DFT results

wurtzite AlN with 8.33% Sc on the cation sublattice, (0001) film at -1% biaxial strain, one quasi-random Al44Sc4N48 cell, uniform polarization reversal through the layered hexagonal structure by r2SCAN+rVV10 (remark: this method missed its lab check; real films switch at far lower fields) → intrinsic coercive field from the path's steepest slope (forward) 39.5 MV/cm, intrinsic coercive field from the path's steepest slope (backward) 39.6 MV/cm
wurtzite AlN with 8.33% Lu on the cation sublattice, (0001) film at +3% biaxial strain, one quasi-random Al44Lu4N48 cell, uniform polarization reversal through the layered hexagonal structure by r2SCAN+rVV10 (remark: this method missed its lab check; real films switch at far lower fields) → intrinsic coercive field from the path's steepest slope (forward) 22.0 MV/cm, intrinsic coercive field from the path's steepest slope (backward) 22.0 MV/cm
polar orthorhombic (Pca21) HfO2 with Si on 6.25% of the cation sites, with the dopants filling adjacent cation planes in turn, normal to the polar phase's b axis, stress-free, Hf30Si2O64 cell, uniform polarization reversal through the tetragonal structure by LDA (remark: the same calculation in r2SCAN+rVV10 missed its lab check; real films switch at far lower fields) → intrinsic coercive field from the path's steepest slope (forward) 10.6 MV/cm, intrinsic coercive field from the path's steepest slope (backward) 10.3 MV/cm
polar orthorhombic (Pca21) Hf0.5Zr0.5O2 with Al on 3.12% of the cation sites and Ta on 3.12% of the cation sites, stress-free, one quasi-random Hf15Zr15AlTaO64 cell, uniform polarization reversal with the polar and spacer layers swapping roles by PBEsol (remark: the same calculation in r2SCAN+rVV10 missed its lab check; another path to the same state is lower; real films switch at far lower fields) → intrinsic coercive field from the path's steepest slope (forward) 12.8 MV/cm, intrinsic coercive field from the path's steepest slope (backward) 13.2 MV/cm
HfO2 in the polar orthorhombic Pca2_1 structure with Sc replacing 6.25% of the cations and O vacancies on 1.56% (compensating) and 1.56% (uncompensated) of the O sites, stress-free, one quasi-random Hf30Sc2O62 cell, uniform polarization reversal with the polar and spacer layers swapping roles by r2SCAN+rVV10 (remark: this method missed its lab check; another path to the same state is lower; real films switch at far lower fields) → intrinsic coercive field from the path's steepest slope (forward) 17.8 MV/cm, intrinsic coercive field from the path's steepest slope (backward) 14.4 MV/cm
wurtzite Al0.75Sc0.25N with 8.33% Gd on the cation sublattice, stress-free, one quasi-random Al32Sc12Gd4N48 cell, uniform polarization reversal through the layered hexagonal structure by r2SCAN (remark: the same calculation in r2SCAN+rVV10 missed its lab check; real films switch at far lower fields) → intrinsic coercive field from the path's steepest slope (forward) 18.8 MV/cm, intrinsic coercive field from the path's steepest slope (backward) 17.8 MV/cm
polar orthorhombic (Pca21) Hf0.5Zr0.5O2 with Ni on 6.25% of the cation sites and compensating vacancies on 3.12% of the O sites, stress-free, one quasi-random Hf15Zr15Ni2O62 cell, uniform polarization reversal with oxygen crossing the cation planes, through Pbcm by r2SCAN (remark: the same calculation in r2SCAN+rVV10 missed its lab check; real films switch at far lower fields) → intrinsic coercive field from the path's steepest slope (forward) 26.1 MV/cm, intrinsic coercive field from the path's steepest slope (backward) 16.2 MV/cm
wurtzite GaN co-doped with Mg (16.7% of cation sites) and Zr (16.7% of cation sites), stress-free, one quasi-random Ga32Mg8Zr8N48 cell, uniform polarization reversal through the layered hexagonal structure by r2SCAN+rVV10 (remark: this method missed its lab check; real films switch at far lower fields) → intrinsic coercive field from the path's steepest slope (forward) 21.9 MV/cm, intrinsic coercive field from the path's steepest slope (backward) 22.6 MV/cm